FeK2O4Tl (space group I-4) by DFT-r2SCAN (remark: not the ground state) → conduction-band effective mass 0.33 m0
GdO6Sc2Y (space group Pmn21) by optB88-vdW+U → conduction-band effective mass 1.76 m0
ordered Mg0.25Cd0.125Hg0.125Zn0.5Te (space group Amm2) by DFT-PBEsol → conduction-band effective mass 0.09 m0
BaMgO5Y2 (space group Immm) by mBEEF → conduction-band effective mass 0.76 m0
AlFeLa2O6 (space group I4/m) by HISS (remark: not the ground state; doubtful) → conduction-band effective mass 2.31 m0
AlCu2S4Tl (space group I-4) by DFT-HSE06 → conduction-band effective mass 0.20 m0
CdPb2S3 (space group Immm) by DFT (LDA) (remark: doubtful) → conduction-band effective mass 0.19 m0
ordered In0.5Al0.5As0.125P0.625Sb0.25 (space group P1) by DFT-r2SCAN → conduction-band effective mass 0.15 m0
ordered ReS0.5Te1.5 (space group P-1) by rVV10 → conduction-band effective mass 1.03 m0
RbTlTaSBr5 (space group Imm2) by DFT-r2SCAN → conduction-band effective mass 1.20 m0
InGaAl2O6 (space group C2/c) by DFT-r2SCAN → conduction-band effective mass 0.35 m0
CaCdV2O7 (space group C2) by DFT (LDA) → conduction-band effective mass 1.85 m0
CaZrGe2O7 (space group C2) by DFT-r2SCAN → conduction-band effective mass 0.50 m0
CaInO2Cl (space group C2/m) by DFT-r2SCAN → conduction-band effective mass 0.42 m0
CuLi2TaTe4 (space group P-42m) by DFT-r2SCAN (remark: doubtful) → conduction-band effective mass 0.88 m0
As2Ba3S8 (space group P-3m1) by DFT-PBEsol → conduction-band effective mass 0.34 m0
ordered Rb0.5Li0.5Br (space group Immm) by DFT-PBEsol → conduction-band effective mass 0.36 m0
AsBa2GeN (space group P21/m) by r2SCAN+SOC (remark: doubtful: the gap is so narrow that the bands may be inverted) → conduction-band effective mass 0.28 m0
ordered K0.5Rb0.5CdF3 (space group Fm-3m) by r2SCAN+D3(BJ) → conduction-band effective mass 0.46 m0
AlMgO6SbZn (space group R3) by DFT-HSE06 → conduction-band effective mass 0.33 m0
Al8As12Ga3In (space group Cm) by DFT-HSE06 (remark: doubtful) → conduction-band effective mass 0.32 m0
ordered Cd0.4Hg0.2Zn0.4S (space group Cm) by DFT (LDA) → conduction-band effective mass 0.08 m0
ordered Ba0.5Sr0.5TiSn2O6 (space group I4mm) by DFT-PBEsol (remark: doubtful) → conduction-band effective mass 0.73 m0
ordered WS1.4Se0.6 (space group Cm), free-standing 2D crystal, 2 layers by r2SCAN+D3(BJ) → conduction-band effective mass 0.31 m0